- Ge₃Y₅ (P6₃/mcm): r²SCAN phonon-limited resistivity at 300 K along the best direction in r2SCAN, with any correction for spin-orbit coupling 118.86 μΩ cm